DFT results

Within r2SCAN+rVV10, a surface Si atom (bonded to 3 N; 0.1 Å below the adsorbate-free surface's top heavy atom; one of 2 alike) beside intact adsorbed CO on clean β-Si3N4(10-10) surface (surface concentration Γ = 0.76 nm⁻²) (remark: a bond of the surface opens) is found to have a shortest bond length Si-N of 1.63 Å and a longest bond length Si-N of 1.68 Å.